First-principles data

Compound  Symmetry  Method  Calculated VBM–CBM gap [eV]
ordered Mg₀.₅Cd₀.₅Te  R3̄m, no. 166  r2SCAN+rVV10  0.0